Calculated properties

Boltzmann equation in PET-MAD, on a structure that the potential relaxed and DFT didn't predicts that OsPt₂Sb₂As₂Te₂ (space group Pca2₁) (temperature: 300) has a mean width of the phonons, as a share of their frequency, at 300 K by the Boltzmann equation in a learned potential of 0.34 %, a share of the lattice thermal conductivity that is tunnelling between modes at 300 K by the Boltzmann equation in a learned potential of 2.29 %, a share of the heat-carrying phonons' scattering that is by four-phonon collisions at 300 K by the Boltzmann equation in a learned potential of 2.4 % and a free path beyond which half of the heat is carried at 300 K by the Boltzmann equation in a learned potential of 87.5 nm.
Boltzmann equation in PET-MAD, on a structure that the potential relaxed and DFT didn't gives VFeRuAl (space group F-43m) (temperature: 300) a mean width of the phonons, as a share of their frequency, at 300 K by the Boltzmann equation in a learned potential of 0.31 %, a share of the lattice thermal conductivity that is tunnelling between modes at 300 K by the Boltzmann equation in a learned potential of 0.29 %, a share of the heat-carrying phonons' scattering that is by four-phonon collisions at 300 K by the Boltzmann equation in a learned potential of 4.3 % and a free path beyond which half of the heat is carried at 300 K by the Boltzmann equation in a learned potential of 68.0 nm.
Boltzmann equation in PET-MAD, on a structure that the potential relaxed and DFT didn't gives HfAl₄C₄ (space group P3̄m1) (temperature: 300) a mean width of the phonons, as a share of their frequency, at 300 K by the Boltzmann equation in a learned potential of 0.79 %, a share of the lattice thermal conductivity that is tunnelling between modes at 300 K by the Boltzmann equation in a learned potential of 0.76 %, a share of the heat-carrying phonons' scattering that is by four-phonon collisions at 300 K by the Boltzmann equation in a learned potential of 2.8 % and a free path beyond which half of the heat is carried at 300 K by the Boltzmann equation in a learned potential of 42.4 nm.